Calculated properties

[RPBE] a 4-atom Zn cluster on bare TiC(100), lowest form found, unreacted with the surface (remark: the same calculation in r2SCAN+rVV10 missed its lab check): binding energy per atom against isolated adatoms (positive if bound) = 0.37 eV, energy to detach one atom as an isolated adatom = 0.65 eV, energy per atom relative to the bulk metal = 0.33 eV, binding energy per atom against free atoms (positive if bound) = 0.42 eV, energy to split into adsorbed clusters of 2 and 2 atoms = 1.19 eV
[RPBE on r2SCAN geometries] Ru2Al3 in I4/mmm, Si on Ru's site, rich limits set by the pure elements or spontaneous vacancies, ignoring other compounds (remark: not checked against measurements; may not be converged with the cell's size): solution energy (Ru-rich, Si from bulk Si) = 2.03 eV, solution energy (Al-rich, Si from bulk Si) = 0.35 eV
[LAK on r2SCAN geometries] amorphous multicomponent oxide with In, Ga and Zn cations in a mole ratio of 2:1:3, O atom (bonded to 1 In and 2 Zn at 1.90 to 2.08 Å), pristine structure from quench run 6 (remark: such values missed their lab check; a learned potential made the glass; the sign means little, as η is near 1): quadrupole coupling C_Q of ¹⁷O = 2.92 MHz
[r2SCAN on r2SCAN+rVV10 geometries] hydroxylated m-HfO₂(1̄11) with terminal and bridging OH coverages of 2.3 and 2.3 nm⁻², C atom (in C11H19O2; bonded to O and 2 C; one of 2 alike) of reacted 2,2,6,6-tetramethyl-3,5-heptanedione (enol) (split into C11H19O2 (on Hf) and H (on O)), adsorbate coverage of 0.57 per nm² (remark: other products may be lower): Bader charge of C (ground state) = 0.74 e, Bader charge of C (with the core hole, counting its charge) = -0.37 e, adsorbate's gain of Bader electrons with the core hole (which overstates the charge transfer) = 0.17, range of the initial-state C 1s shifts over the like atoms (highest less lowest) = 0.14 eV
[DFT-HSE06] cubic yttrium sesquioxide in Ia3̄, Ca(Y)-F(O) complex, charge -1, spin 1/2, on the Y site with 6 O at a mean 2.28 Å, about C1 symmetry, nucleus: F with 1 Ca at 2.30 Å and 3 Y at 2.34 to 2.42 Å, part of the defect, 2.34 Å from the atom with the most spin (remark: in a test radical the isotropic part was over 25% off the all-electron value): principal ¹⁹F hyperfine value (smallest in size) = 173 MHz, principal ¹⁹F hyperfine value (middle in size) = 176 MHz, principal ¹⁹F hyperfine value (largest in size) = 266 MHz, core-polarization part of the isotropic ¹⁹F hyperfine coupling = -16.3 MHz
[RPBE on r2SCAN+rVV10 geometries] (001)-oriented polar orthorhombic Hf₀.₅Zr₀.₅O₂ (space group Pca2_1) between short-circuited (110)-oriented silver electrodes, monodomain ordered-alloy ferroelectric 8 cation layers thick, fcc Ag constrained to its in-plane lattice, abrupt interfaces, polarization with respect to Fm-3m fluorite (remark: the same calculation in r2SCAN+rVV10 missed its lab check; the electrode is strained by up to 6.8%; an electrode reconstructed; includes any change in the interface's bonding): change in the electron barrier on polarization switching (pointing away from the electrode minus toward it) = 0.47 eV
[r2SCAN ΔSCF on r2SCAN+rVV10 geometries] amorphous SiO2 with 4.1 OH per nm², C atom (in C2H8NSi; bonded to 3 H and N; one of 2 alike) of the adsorbed product of the step O-SiH(NMe2)2* → O-SiH2(NMe2)* + MeN=CH2 (earlier: SiH(NMe2)3 binds at O-H and loses NMe2 as HNMe2), coverage 0.69 per nm² (remark: not checked against measurements; one small patch, and a learned potential made the glass; the surface is metastable, as it has a lower form; the product may have lower forms): core-level C 1s binding-energy shift (relative to C bonded to 3 H and N in gaseous SiH(NMe2)3) = 0.27 eV
[r2SCAN+rVV10] Hf₂Si₂O₅N₂ in non-crystalline form, one H2O molecule (remark: not checked against measurements; a learned potential made the glass; for the intact gas, which may also react with the glass; may be too low, as a cell with no path isn't counted; in some cells the gas reacts beyond the saddle, or a lower path may be missing): barrier to permeation (highest point of the easiest path through the glass, relative to the free gas, median over 4 cells) = 1.76 eV, barrier to permeation with zero-point energy (highest point of the easiest path through the glass, relative to the free gas, median over 4 cells) = 1.90 eV, barrier to diffusion (highest point of the easiest path through the glass, relative to the lowest site, median over 4 cells) = 2.89 eV, barrier to diffusion with zero-point energy (highest point of the easiest path through the glass, relative to the lowest site, median over 4 cells) = 2.92 eV
[DFT-PBEsol] zinc blende aluminium arsenide in F4̄3m, point defect Fᵢ, defect charge of -1: distance from F to Al (the 2 nearest Al) = 1.99 Å, stretching force constant between F and Al (the 2 nearest Al) = 1.0 eV/Å², distance from F to Al (the 3rd to 4th nearest Al) = 2.60 Å, stretching force constant between F and Al (the 3rd to 4th nearest Al) = -1.0 eV/Å², distance from F to As (the nearest As) = 2.81 Å, stretching force constant between F and As (the nearest As) = 2.8 eV/Å²
[DFT-r2SCAN] Ru_Si substitutional defect at the Σ9 (221)/[11̄0] symmetric tilt GB in fluorite CoSi₂, solute concentration per unit boundary area: 0.79 nm⁻²: shortest Ru-Si distance = 2.36 Å, shortest Ru-Co distance = 2.64 Å, Bader charge of the Ru solute = -0.47 e, expansion normal to the boundary, relative to the clean one = -0.02 Å
[r2SCAN+rVV10] isolated Mo atom on TiN(111) precovered with 1 ML of NH at the next-layer N positions (remark: this method missed its lab check on barriers; a lower site may have been missed; the adatom is metastable, as it's lower once it enters or rearranges the surface; it may sink or react before it hops; it has partly or wholly broken a bond of the surface; an idealized termination): hopping diffusion barrier in the easiest direction = 1.543 eV
[HSE06 on r2SCAN geometries] indium zinc oxide (amorphous, 1 In per 3 Zn), O atom (of a hydroxyl; neighbours Zn at 2.04 Å (which has 4 O), Zn at 2.05 Å (4 O), In at 2.21 Å (6 O); H at 1.005 Å; 1.01 Å from the defect) at interstitial H (charge +1; as a hydroxyl; nearest metals Zn at 2.3 Å, Zn at 2.4 Å, In at 2.7 Å, Zn at 2.9 Å and Zn at 3.2 Å) (remark: such values missed their lab check; a learned potential made the glass; includes a lasting rearrangement of the glass): quadrupole coupling C_Q of ¹⁷O = -3.85 MHz, field-gradient asymmetry η = 0.53
[DFT-r2SCAN] WN in Pm-3m, Nb on W's site: Bader charge of Nb = 1.73 e, magnetic moment of Nb = 0 μB, relaxation volume = 1.8 Å³, shortest Nb-N distance = 2.09 Å
[RPBE] Cr at the Cu(111)/TiN(111) coincidence interface with Ti-terminated TiN, one solute atom per 0.66 nm², with TiN strained -2.4% and -2.4% to fit a 4:3 surface-cell match at 30° rotation (remark: the same calculation in r2SCAN missed its lab check; an idealized interface, with no sites tried inside the TiN; the conductor would break within itself first): Rice-Wang change in the work of separation per solute atom (negative if embrittling) (solute on the Cu fracture surface) = 0.19 eV
[HSE06 on r2SCAN geometries] zinc monoxide (ZnO) in P6₃mc, Cd substituting for Zn at an undissociated basal screw dislocation, Burgers vector 1/3⟨11-20⟩, line along ⟨11-20⟩, core structure: shuffle set, in the middle of a six-membered ring, one defect per 12.9 Å of line (remark: the same calculation in r2SCAN missed its lab check in Si): binding energy to the dislocation (positive if they attract, Fermi level 0.03 eV above the valence band) = 0.53 eV, binding energy to the dislocation (positive if they attract, Fermi level 2.46 eV above the valence band) = 0.53 eV
[RPBE on rescaled rev-vdW-DF2 geometries] inward diffusion of C at the Al-terminated Al3Ta(110) surface, 1.4 C atoms/nm², from its most stable site up to 2.15 Å deep to that 2.15 to 5 Å deep (remark: not checked against measurements; a whole plane shifted sideways, so it may depend on the slab's size; a lower route may have been missed): overall barrier (without zero-point energy) = 2.49 eV